{"formula": "SnPtSe4", "case": "Al(Sn) in a sheet, 16.7% Al", "xc": "r2SCAN meta-GGA", "work function [eV]": 5.99}
{"formula": "Ti2NbSi6(001) slab", "sg": "No. 21", "case": "6.6 Å film", "xc": "r2SCAN meta-GGA", "work function [eV]": 3.87}
{"formula": "FePt(100) slab", "sg": "No. 12", "case": "4.3 Å film", "xc": "PBEsol+SOC", "work function [eV]": 5.20}
{"formula": "TaW6", "case": "(10-10) surface slab, about 10 Å thick ({541} on the underlying cubic axes), with Mo for the outermost W", "xc": "HSE06 hybrid DFT", "work function [eV]": 4.49}
{"formula": "Ag5In4(001) slab", "sg": "No. 2", "case": "8.8 Å film", "xc": "DFT-LDA", "work function [eV]": 4.41}
{"formula": "CaLaPdAu", "case": "(110) film, about 10 Å thick", "xc": "HSE06 hybrid DFT", "work function [eV]": 2.68}
{"formula": "Mg5Pd4In4", "sg": "I4/m", "case": "(101) surface, 9.9 Å film", "xc": "HSE06 hybrid DFT", "work function [eV]": 3.70}
{"formula": "SrAl2H2(11-20) slab", "sg": "No. 164", "case": "13.5 Å film", "xc": "vdW-DF2", "work function [eV]": 4.06}
{"formula": "Si2Te3", "sg": "No. 162", "case": "ultrathin sheet, 3 layers", "xc": "MS-PBEl", "work function [eV]": 4.53}
{"formula": "Cr3C2(0001) slab", "sg": "No. 167", "case": "9.1 Å film", "xc": "r2SCAN meta-GGA", "work function [eV]": 5.63}
{"formula": "MoIr", "case": "(110) film, about 10 Å thick ({100} on the underlying cubic axes), with Cu for the outermost Ir", "xc": "vdW-DF-cx", "work function [eV]": 4.31}
{"formula": "Hf2Au3Cu(110) slab", "sg": "No. 99", "case": "7.4 Å film", "xc": "HISS", "work function [eV]": 4.56}
{"formula": "TiVO4(100) slab", "sg": "No. 109", "case": "9.7 Å film", "xc": "r2SCAN+D3(BJ)", "work function [eV]": 5.58}
{"formula": "U2SbN2", "sg": "I4/mmm", "case": "(101) surface, 3.6 Å film", "xc": "HISS", "remark": "doubtful", "work function [eV]": 3.17}
{"formula": "La2Sc", "case": "(110) surface slab, about 10 Å thick", "xc": "mBEEF", "work function [eV]": 2.82}
{"formula": "RhCo", "sg": "I41/amd", "case": "(110) surface, 6.4 Å film", "xc": "r2SCAN meta-GGA", "work function [eV]": 4.60}